Calculated properties

crystal; space group; case; theory; remark; result
PtRb2S2; Immm, no. 71; -3.6% axial strain along [100] at fixed cross-section; DFT (PBE); -; εs 9.0
B2 TiAu; Pm-3m; -; EAM (force field); without LO-TO splitting; highest Γ-point phonon frequency 183 cm⁻¹